Calculations on Mn3IrO (space group P-4m2) with PBE yield a volume of 12.3 Å³/atom.

With PBE, we obtain for ordered Ba$_{0.5}$Sr$_{0.5}$HfO$_3$ (space group Fm-3m, cubic) a volume of 14.6 Å³/atom.